Relaxed structures from a DFT study of these cases:
- Hf(NO3)4 adsorbed on a full inhibitor layer of butanethiol (bound by BuSH + OH* → C4H9S* + H2O; 3.3 per nm²) on amorphous HfO2 with 6.7 OH per nm²
- the reaction Hf(NO3)4 → Hf(NO3)3* + NO3* at a full inhibitor layer of butanethiol (bound by BuSH + OH* → C4H9S* + H2O; 3.3 per nm²) on amorphous HfO2 with 6.7 OH per nm²
- the reaction O-H* + Hf(NO3)4 → O-Hf(NO3)3* + HNO3 at a full inhibitor layer of butanethiol (bound by BuSH + OH* → C4H9S* + H2O; 3.3 per nm²) on amorphous HfO2 with 6.7 OH per nm²
- the reaction [C4H9S]* + Hf(NO3)4 → NO3* + [C4H9S]Hf(NO3)3 at a full inhibitor layer of butanethiol (bound by BuSH + OH* → C4H9S* + H2O; 3.3 per nm²) on amorphous HfO2 with 6.7 OH per nm²
- Hf(NO3)4 adsorbed on a full inhibitor layer of butanethiol (bound by BuSH + OH* → C4H9S* + H2O; 3.3 per nm²), less one molecule per cell, on amorphous HfO2 with 6.7 OH per nm²
- the reaction O-H* + Hf(NO3)4 → O-Hf(NO3)3* + HNO3 at a full inhibitor layer of butanethiol (bound by BuSH + OH* → C4H9S* + H2O; 3.3 per nm²), less one molecule per cell, on amorphous HfO2 with 6.7 OH per nm²
- the reaction Hf(NO3)4 → Hf(NO3)3* + NO3* at a full inhibitor layer of butanethiol (bound by BuSH + OH* → C4H9S* + H2O; 3.3 per nm²), less one molecule per cell, on amorphous HfO2 with 6.7 OH per nm²
- the reaction [C4H9S]* + Hf(NO3)4 → NO3* + [C4H9S]Hf(NO3)3 at a full inhibitor layer of butanethiol (bound by BuSH + OH* → C4H9S* + H2O; 3.3 per nm²), less one molecule per cell, on amorphous HfO2 with 6.7 OH per nm²

They can include metastable forms and reference structures, such as a clean host or a free molecule. Learned potentials proposed many of the starting structures, and made any amorphous part.

A slab (C12H38Hf29N4O72S3), relaxed in r2SCAN+rVV10 with the first 49 atoms held:
158
Lattice="11.0452 0 0 -0.3012 10.8186 0 0 0 32.5" pbc="T T F"
H 3.936 6.808 6
O 4.147 7.473 6.655
H 0.503 1.544 7.021
H 2.618 3.776 7.005
O 1.034 0.885 7.479
O 1.971 3.436 7.627
H 6.892 8.544 7.691
O 1.544 9.102 7.869
O 9.528 8.735 8.066
Hf 3.057 7.979 8.209
H 4.377 10.627 8.22
O 2.018 6.307 8.3
O 4.565 9.685 8.312
O 6.901 8.257 8.61
Hf -0.088 9.996 8.559
O 10.165 4.413 8.75
Hf 2.333 1.742 8.914
O 4.261 1.958 8.916
Hf 1.026 4.792 8.981
H 6.879 6.044 8.958
O 9.872 0.572 9.287
O 6.962 5.309 9.578
O 7.571 2.533 9.751
Hf 8.725 8.243 9.782
O 1.72 0.124 9.932
Hf 5.617 9.168 10.042
O 1.548 3.061 10.13
Hf 8.717 4.309 10.109
O 3.958 7.954 10.117
Hf 5.618 2.347 10.356
O 9.403 6.454 10.389
O 10.53 9.066 10.431
O 5.564 0.263 10.567
Hf 8.797 1.012 10.78
O 7.66 9.826 10.836
O 0.983 5.385 10.872
O 5.046 4.194 10.951
O 6.887 7.56 10.973
O 9.74 2.813 11.216
Hf 6.206 5.764 11.69
O 1.466 8.172 11.661
Hf 0.733 10.249 11.7
Hf -0.152 6.857 11.828
Hf 0.517 3.438 11.92
O 7.726 4.499 11.956
O 4.279 2.079 12.061
O 6.846 1.814 12.203
Hf 3.387 7.977 12.179
O 5.192 9.052 12.168
O 9.968 0.18 12.256
O 1.012 1.492 12.36
O 4.173 6.152 12.356
O 10.27 5.032 12.588
O 2.803 10.178 12.599
Hf 5.14 0.322 12.689
Hf 7.373 8.713 12.743
Hf 4.022 3.972 12.8
O 9.395 8.116 12.804
O 2.036 4.139 13.186
O 6.808 6.874 13.407
Hf 7.372 3.183 13.597
O 5.778 4.393 13.592
O 6.659 10.443 13.561
O 0.428 9.89 13.713
O 0.394 6.83 13.899
Hf 10.761 1.054 13.983
O -0.053 3.122 14.197
O 8.824 1.769 14.295
O 3.046 8.074 14.281
O 4.4 0.199 14.641
O 3.783 2.825 14.558
Hf 10.264 5.111 14.564
Hf 10.14 8.602 14.747
Hf 2.238 10.061 14.743
O 8.27 4.742 14.795
O 7.896 8.697 14.932
O 6.434 1.921 15.002
O 1.536 1.157 15.081
Hf 1.894 3.268 15.111
H 4.88 7.377 15.09
Hf 7.888 0.238 15.182
Hf 7.501 6.651 15.282
O 3.381 5.349 15.421
Hf 1.871 6.776 15.386
O 9.575 10.521 15.359
O 9.524 6.816 15.585
O 0.819 4.96 15.789
O 5.447 7.063 15.819
O 0.929 8.587 15.816
Hf 4.656 1.756 15.997
O 5.268 3.712 16.847
O 2.877 2.778 16.915
H 8.114 3.847 16.974
Hf 4.487 5.663 17.031
H 6.203 3.658 17.078
S 3.235 10.408 17.217
O 2.575 6.652 17.349
S 6.819 0.803 17.415
H 10.4 2.88 17.449
H 1.383 0.524 17.672
H 2.457 2.512 17.739
H 10.048 5.295 17.778
S 7.161 5.935 17.756
C 8.097 4.372 17.934
H 2.39 7.258 18.073
H 0.94 8.854 18.08
H 4.513 8.251 18.237
C 1.803 10.797 18.288
C 9.515 4.588 18.424
C 10.258 3.258 18.474
O 4.702 7.351 18.551
H 7.551 3.764 18.656
H 1.191 4.114 18.69
H 6.845 9.659 18.806
H 10.244 10.451 18.831
C 1.143 9.566 18.885
H 9.635 2.512 18.979
C 6.505 10.682 18.984
H 2.467 0.638 19.082
H 1.06 2.428 19.243
C 0.543 3.387 19.187
O 4.33 5.008 19.193
H 9.879 8.015 19.262
H 5.458 10.647 19.29
H 9.492 5.035 19.423
N 4.48 3.673 19.628
H 1.819 9.092 19.605
C -0.176 9.922 19.562
O 3.455 3.059 19.748
H 8.718 0.425 19.792
O 5.603 3.306 19.829
C 7.66 0.574 20.027
H 7.475 1.65 19.965
C 10.131 8.697 20.08
H 0.399 3.726 20.215
H 0.007 10.629 20.38
Hf 4.704 6.751 20.489
H 9.199 8.968 20.578
O 2.519 6.762 20.674
O 6.748 7.588 20.709
O 4.272 8.915 20.675
H 10.739 8.139 20.796
N 7.235 6.496 21.186
O 6.336 5.568 21.307
C 7.373 0.117 21.452
N 2.456 5.744 21.486
O 8.375 6.342 21.476
H 7.173 9.848 21.522
H 6.332 0.356 21.693
O 3.612 5.27 21.771
O 1.432 5.318 21.91
N 4.248 8.909 21.967
H 9.346 0.536 22.248
H 8.209 1.878 22.4
C 8.302 0.79 22.452
O 4.514 7.743 22.455
O 4.002 9.864 22.628
H 8.079 0.484 23.475

A slab (C12H38Hf28O60S3), relaxed in r2SCAN+rVV10 with the first 49 atoms held:
141
Lattice="11.0452 0 0 -0.3012 10.8186 0 0 0 30" pbc="T T F"
H 3.936 6.808 6
O 4.147 7.473 6.655
H 0.503 1.544 7.021
H 2.618 3.776 7.005
O 1.034 0.885 7.479
O 1.971 3.436 7.627
H 6.892 8.544 7.691
O 1.544 9.102 7.87
O 9.528 8.735 8.066
Hf 3.057 7.979 8.209
H 4.377 10.627 8.22
O 2.018 6.307 8.3
O 4.565 9.685 8.312
O 6.901 8.257 8.61
Hf -0.088 9.996 8.559
O 10.165 4.413 8.75
Hf 2.333 1.742 8.914
O 4.261 1.958 8.916
Hf 1.026 4.792 8.981
H 6.879 6.044 8.958
O 9.872 0.572 9.287
O 6.962 5.309 9.578
O 7.571 2.533 9.751
Hf 8.725 8.243 9.782
O 1.72 0.124 9.932
Hf 5.617 9.168 10.042
O 1.548 3.061 10.13
Hf 8.717 4.309 10.109
O 3.958 7.954 10.117
Hf 5.618 2.347 10.356
O 9.403 6.454 10.389
O 10.53 9.066 10.431
O 5.564 0.263 10.567
Hf 8.797 1.012 10.78
O 7.66 9.826 10.836
O 0.983 5.385 10.872
O 5.046 4.194 10.951
O 6.887 7.56 10.973
O 9.74 2.813 11.216
Hf 6.206 5.764 11.69
O 1.466 8.172 11.661
Hf 0.733 10.249 11.7
Hf -0.152 6.857 11.828
Hf 0.517 3.438 11.92
O 7.726 4.499 11.956
O 4.279 2.079 12.061
O 6.846 1.814 12.203
Hf 3.387 7.977 12.179
O 5.192 9.052 12.168
O 9.971 0.19 12.26
O 1.008 1.502 12.362
O 4.179 6.151 12.358
O 10.277 5.031 12.608
O 2.803 10.187 12.591
Hf 5.128 0.315 12.683
Hf 7.375 8.714 12.736
Hf 4.023 3.961 12.801
O 9.396 8.12 12.796
O 2.037 4.137 13.186
O 6.822 6.869 13.402
O 6.661 10.448 13.537
Hf 7.384 3.182 13.591
O 5.775 4.386 13.611
O 0.428 9.9 13.712
O 0.391 6.847 13.905
Hf 10.779 1.073 13.995
O 8.841 1.793 14.283
O -0.029 3.143 14.261
O 3.039 8.069 14.265
O 3.782 2.764 14.525
O 4.422 0.149 14.648
Hf 10.273 5.126 14.591
Hf 10.132 8.61 14.738
Hf 2.225 10.085 14.748
O 8.271 4.741 14.827
O 7.895 8.708 14.916
O 6.462 1.916 15.028
O 1.573 1.167 15.068
Hf 1.931 3.323 15.142
Hf 7.881 0.251 15.153
H 4.889 7.524 15.199
Hf 7.496 6.664 15.276
O 3.29 5.21 15.419
Hf 1.888 6.821 15.405
O 9.578 10.534 15.352
O 9.514 6.834 15.602
O 5.477 7.083 15.84
O 0.914 8.596 15.818
O 0.812 5.026 15.851
Hf 4.633 1.714 15.99
H 6.333 3.596 16.574
O 5.388 3.6 16.763
O 2.886 2.721 16.946
Hf 4.509 5.519 16.933
H 8.127 3.904 17.182
O 2.996 7.069 17.161
S 3.087 10.452 17.241
S 6.772 0.525 17.418
H 1.236 0.651 17.478
H 3.056 7.941 17.581
H 3.024 3.323 17.701
H 10.397 3.091 17.761
S 7.047 5.982 17.766
H 5.598 9.16 17.877
H 9.915 5.511 17.959
C 8.034 4.475 18.111
H 0.713 8.998 18.074
C 1.892 0.131 18.179
H 7.299 9.294 18.355
C 6.327 9.793 18.382
C 9.422 4.801 18.632
H 9.976 10.666 18.618
O 3.75 4.854 18.651
C 10.276 3.542 18.756
H 7.473 3.867 18.824
H 1.141 4.571 18.758
C 0.875 9.776 18.825
H 2.218 0.856 18.927
H 4.817 7.513 19.234
H 9.585 8.272 19.223
H 4.252 4.403 19.332
H 9.747 2.795 19.359
H 1.207 2.936 19.418
C 0.596 3.838 19.356
C 10.573 10.195 19.409
H 9.342 5.298 19.605
H 1.5 9.34 19.613
C 5.914 10.093 19.814
H 4.962 10.637 19.797
C 9.809 9.014 19.994
H 11.025 0.143 20.177
C 4.628 7.929 20.224
H 3.683 8.477 20.178
H 6.655 10.765 20.259
H 0.497 4.246 20.366
H 8.863 9.329 20.44
H 6.708 8.271 20.652
C 5.768 8.834 20.668
H 10.393 8.514 20.771
H 4.495 7.083 20.9
H 5.607 9.139 21.707

A slab (C12H38Hf28O60S3), relaxed in r2SCAN+rVV10 with the first 49 atoms held:
141
Lattice="11.0452 0 0 -0.3012 10.8186 0 0 0 30" pbc="T T F"
H 3.936 6.808 6
O 4.147 7.473 6.655
H 0.503 1.544 7.021
H 2.618 3.776 7.005
O 1.034 0.885 7.479
O 1.971 3.436 7.627
H 6.892 8.544 7.691
O 1.544 9.102 7.87
O 9.528 8.735 8.066
Hf 3.057 7.979 8.209
H 4.377 10.627 8.22
O 2.018 6.307 8.3
O 4.565 9.685 8.312
O 6.901 8.257 8.61
Hf -0.088 9.996 8.559
O 10.165 4.413 8.75
Hf 2.333 1.742 8.914
O 4.261 1.958 8.916
Hf 1.026 4.792 8.981
H 6.879 6.044 8.958
O 9.872 0.572 9.287
O 6.962 5.309 9.578
O 7.571 2.533 9.751
Hf 8.725 8.243 9.782
O 1.72 0.124 9.932
Hf 5.617 9.168 10.042
O 1.548 3.061 10.13
Hf 8.717 4.309 10.109
O 3.958 7.954 10.117
Hf 5.618 2.347 10.356
O 9.403 6.454 10.389
O 10.53 9.066 10.431
O 5.564 0.263 10.567
Hf 8.797 1.012 10.78
O 7.66 9.826 10.836
O 0.983 5.385 10.872
O 5.046 4.194 10.951
O 6.887 7.56 10.973
O 9.74 2.813 11.216
Hf 6.206 5.764 11.69
O 1.466 8.172 11.661
Hf 0.733 10.249 11.7
Hf -0.152 6.857 11.828
Hf 0.517 3.438 11.92
O 7.726 4.499 11.956
O 4.279 2.079 12.061
O 6.846 1.814 12.203
Hf 3.387 7.977 12.179
O 5.192 9.052 12.168
O 9.967 0.19 12.261
O 1.005 1.501 12.36
O 4.179 6.151 12.359
O 10.278 5.031 12.611
O 2.801 10.186 12.589
Hf 5.131 0.317 12.682
Hf 7.377 8.715 12.735
Hf 4.024 3.961 12.804
O 9.398 8.119 12.797
O 2.038 4.13 13.184
O 6.825 6.869 13.397
O 6.661 10.449 13.538
Hf 7.385 3.184 13.593
O 5.777 4.389 13.613
O 0.425 9.899 13.71
O 0.397 6.844 13.907
Hf 10.778 1.074 13.995
O 8.842 1.797 14.285
O -0.026 3.143 14.267
O 3.039 8.069 14.265
O 3.788 2.762 14.527
O 4.423 0.148 14.644
Hf 10.278 5.126 14.594
Hf 10.131 8.611 14.739
Hf 2.223 10.085 14.741
O 8.275 4.741 14.828
O 7.894 8.706 14.915
O 6.464 1.921 15.032
O 1.573 1.165 15.065
Hf 1.936 3.321 15.143
Hf 7.879 0.255 15.154
H 4.88 7.515 15.162
Hf 7.496 6.664 15.272
O 3.291 5.212 15.401
Hf 1.892 6.823 15.412
O 9.576 10.535 15.351
O 9.515 6.834 15.603
O 5.465 7.08 15.809
O 0.912 8.598 15.818
O 0.817 5.027 15.86
Hf 4.634 1.706 15.992
H 6.328 3.579 16.625
O 5.377 3.591 16.781
O 2.89 2.703 16.943
Hf 4.521 5.509 16.912
H 8.054 3.884 17.226
O 3.017 7.101 17.169
S 3.085 10.431 17.226
S 6.765 0.483 17.425
H 1.221 0.589 17.481
H 3.135 8.025 17.454
H 5.62 9.063 17.632
H 3.042 3.295 17.705
H 10.256 3.014 17.791
S 7.027 6.002 17.759
H 9.876 5.474 17.928
C 7.98 4.485 18.139
H 0.768 8.93 18.1
C 1.893 0.086 18.179
H 7.254 9.206 18.293
C 6.269 9.678 18.256
H 1.066 4.5 18.554
O 3.694 4.831 18.586
C 9.382 4.792 18.629
H 9.994 10.575 18.603
C 10.211 3.519 18.766
C 0.904 9.721 18.84
H 2.215 0.822 18.918
H 7.409 3.916 18.875
H 3.073 5.333 19.118
H 9.645 8.171 19.205
H 1.18 2.914 19.32
C 0.574 3.818 19.251
H 9.71 2.818 19.443
C 10.586 10.115 19.404
H 9.332 5.316 19.59
H 4.687 7.927 19.613
H 1.539 9.315 19.637
C 5.685 9.83 19.649
H 4.769 10.427 19.585
C 9.829 8.924 19.977
H 11.011 0.067 20.174
H 0.556 4.291 20.237
H 6.277 7.876 20.342
C 5.365 8.479 20.278
H 6.384 10.388 20.282
H 8.863 9.223 20.39
H 10.397 8.443 20.778
H 3.778 9.162 21.588
C 4.724 8.618 21.652
H 4.521 7.644 22.099
H 5.375 9.171 22.335

A slab (C8H29Hf28NO63S2), relaxed in r2SCAN+rVV10 with the first 49 atoms held:
131
Lattice="11.0452 0 0 -0.3012 10.8186 0 0 0 32.5" pbc="T T F"
H 3.936 6.808 6
O 4.147 7.473 6.655
H 0.503 1.544 7.021
H 2.618 3.776 7.005
O 1.034 0.885 7.479
O 1.971 3.436 7.627
H 6.892 8.544 7.691
O 1.544 9.102 7.869
O 9.528 8.735 8.066
Hf 3.057 7.979 8.209
H 4.377 10.627 8.22
O 2.018 6.307 8.3
O 4.565 9.685 8.312
O 6.901 8.257 8.61
Hf -0.088 9.996 8.559
O 10.165 4.413 8.75
Hf 2.333 1.742 8.914
O 4.261 1.958 8.916
Hf 1.026 4.792 8.981
H 6.879 6.044 8.958
O 9.872 0.572 9.287
O 6.962 5.309 9.578
O 7.571 2.533 9.751
Hf 8.725 8.243 9.782
O 1.72 0.124 9.932
Hf 5.617 9.168 10.042
O 1.548 3.061 10.13
Hf 8.717 4.309 10.109
O 3.958 7.954 10.117
Hf 5.618 2.347 10.356
O 9.403 6.454 10.389
O 10.53 9.066 10.431
O 5.564 0.263 10.567
Hf 8.797 1.012 10.78
O 7.66 9.826 10.836
O 0.983 5.385 10.872
O 5.046 4.194 10.951
O 6.887 7.56 10.973
O 9.74 2.813 11.216
Hf 6.206 5.764 11.69
O 1.466 8.172 11.661
Hf 0.733 10.249 11.7
Hf -0.152 6.857 11.828
Hf 0.517 3.438 11.92
O 7.726 4.499 11.956
O 4.279 2.079 12.061
O 6.846 1.814 12.203
Hf 3.387 7.977 12.179
O 5.192 9.052 12.168
O 9.981 0.188 12.255
O 1.017 1.5 12.359
O 4.184 6.147 12.362
O 10.277 5.039 12.602
O 2.81 10.202 12.585
Hf 5.128 0.306 12.685
Hf 7.377 8.709 12.743
Hf 4.024 3.949 12.786
O 9.401 8.124 12.811
O 2.047 4.117 13.154
O 6.831 6.869 13.429
O 6.672 10.451 13.522
Hf 7.413 3.167 13.593
O 5.779 4.38 13.596
O 0.445 9.912 13.72
O 0.407 6.848 13.905
Hf 10.787 1.075 13.99
O -0.034 3.151 14.207
O 2.986 8.103 14.236
O 8.849 1.778 14.28
O 3.818 2.789 14.562
Hf 10.27 5.144 14.592
O 4.436 0.143 14.655
O 8.274 4.742 14.847
Hf 10.156 8.609 14.753
Hf 2.238 10.089 14.756
H 5.47 5.411 14.941
O 7.876 8.723 14.93
O 6.48 1.903 15.014
O 1.566 1.207 15.087
Hf 1.907 3.353 15.085
Hf 7.9 0.208 15.152
O 3.195 5.178 15.342
Hf 7.51 6.665 15.31
Hf 1.918 6.832 15.391
O 9.595 10.528 15.353
O 9.539 6.836 15.601
O 5.686 5.878 15.793
O 0.93 8.609 15.839
O 0.78 5.003 15.852
Hf 4.702 1.714 15.989
O 3.037 3.04 16.928
H 6.447 3.562 16.877
O 5.506 3.438 17.036
Hf 4.185 5.083 17.101
O 3.1 6.984 17.117
S 3.067 10.584 17.267
S 6.78 0.494 17.395
H 1.271 0.902 17.493
O 7.406 7.024 17.471
H 3.102 7.729 17.727
H 2.723 2.974 17.841
H 0.582 9.283 18.024
H 5.515 9.254 18.145
C 1.893 0.342 18.195
O 5.642 6.131 18.462
N 6.788 6.664 18.536
H 7.217 9.402 18.641
C 6.264 9.926 18.566
H 10.243 0.18 18.669
C 0.802 10.015 18.805
O 3.328 4.696 18.855
H 2.247 1.021 18.976
H 9.49 8.604 19.285
C 10.543 10.497 19.436
O 7.302 6.859 19.609
H 1.411 9.505 19.56
H 3.447 5.161 19.684
H 4.462 7.983 19.743
H 5.221 0.254 19.777
C 5.831 10.479 19.917
C 9.749 9.348 20.042
H 0.014 0.431 20.203
H 6.903 0.352 20.27
H 8.821 9.696 20.499
H 3.461 9.154 20.606
C 4.358 8.536 20.679
H 10.325 8.836 20.816
C 5.583 9.397 20.967
H 6.468 8.761 21.056
H 4.2 7.801 21.47
H 5.454 9.887 21.937

A molecule (C4H9HfN3O9S), relaxed in r2SCAN+rVV10:
27
C4H9HfN3O9S
C 2.621 -3.115 0.879
C 1.664 -2.735 -0.242
C 1.541 -1.223 -0.405
C 0.574 -0.856 -1.516
S 0.397 0.964 -1.746
H 2.699 -4.198 0.986
H 3.623 -2.725 0.688
H 2.283 -2.709 1.835
H 0.673 -3.158 -0.042
H 2.002 -3.175 -1.186
H 1.212 -0.779 0.541
H 2.521 -0.786 -0.615
H -0.415 -1.278 -1.337
H 0.93 -1.227 -2.478
Hf -1.143 1.829 -0.127
O -3.119 2.366 0.782
N -3.769 2.043 -0.285
O -4.946 2.122 -0.397
O -2.989 1.618 -1.236
O -1.728 -0.196 0.546
N -1.1 -0.092 1.668
O -1.052 -0.946 2.488
O -0.513 1.061 1.797
O -1.165 3.796 -1.089
N -0.474 4.363 -0.151
O -0.167 5.505 -0.151
O -0.161 3.529 0.794
